DFT results

At the DFT (PBEsol) level, Al-doped rutile TiO2 with 2 Al replacing Ti and 1 O vacancy per 16 formula units (most stable configuration found, (101)-oriented film pseudomorphic on IrO2, P1 symmetry, axes of the ideal rutile cell) (remark: not checked against measurements; the rutile cell can't hold a distortion that may lower it; functionals give different space groups; for one orientation of the dopants) shows a lattice constant a of 4.627 Å, a lattice constant b of 4.473 Å, a lattice constant c of 2.942 Å, a volume per formula unit of 30.44 Å³ and a largest deviation of a cell angle from 90° of 1.1 degrees.